DFT results

amorphous indium-zinc oxide (1:2 In:Zn), O atom (bonded to 2 In and 3 Zn; 3.57 Å from the defect) at interstitial H (charge -1; as a hydroxyl; nearest metals Zn at 2.4 Å, Zn at 2.4 Å, Zn at 2.4 Å, Zn at 2.4 Å and In at 2.5 Å) by r2SCAN (remark: not checked against measurements; a learned potential made the glass; it may ionize in a larger cell; metals trap two of the electrons, and in HSE06 such forms are almost never as stable as charge +1; without the cell's charged background, about 0.2 eV higher per unit of positive charge; with the core hole its sign may differ) => initial-state O 1s core-level binding energy shift relative to the O average in the defect-free film -0.07 eV, O 1s binding energy shift in the initial-state approximation, relative to the same atom without the defect 0.04 eV